Simulation summary

| Crystal | System | Functional | Remark | Result |
|---|---|---|---|---|
| interstitial O in amorphous InGaZnO4 (cooled at 3 K/ps) | at a site where it rests at charge 0 as a peroxide ion, with O bonded to Ga at 2.04 Å, Zn at 2.13 Å, In at 2.27 Å, and O bonded to In at 2.16 Å, In at 2.20 Å, Fermi level at the conduction band minimum, against ½O2 | DFT-HSE06 | a learned potential made the glass; not checked against measurements, and a related check on crystals missed; a single hole may be bound too weakly; one site in one model | formation energy (charge -1) 0.47 eV |
| Si vacancy close to the SiO2/strained Si0.75Ge0.25(110) interface (in-plane lattice constant of Si) | 4.5 Å into the Si0.75Ge0.25 from interface 2, at a site bonded to 1 Ge + 3 Si, Fermi level at the VBM of Si0.75Ge0.25, against Si | DFT-HSE06 | one site in one model; a nearby site is lower; a lower state of another sort isn't counted; not checked against measurements | formation energy (charge -2) 4.82 eV |
| NH-precovered Rh(111) (4.0 NH per nm²) with adsorbed NH2 | slab area 1.01 × 10⁻¹⁴ cm² per cell | optB88-vdW//rev-vdW-DF2 | the same calculation in rev-vdW-DF2 missed its lab check on clean surfaces | formation energy (against NH3(g) and H2(g)) -0.24 eV; change in adsorption energy from the clean surface (positive if weaker) 0.24 eV |
| CH3C(CH)O adsorbed on Co(0001) | - | RPBE//rev-vdW-DF2 | the same calculation in rev-vdW-DF2 missed its lab check | formation energy (against CH4(g), H2O(g) and H2(g)) 4.07 eV |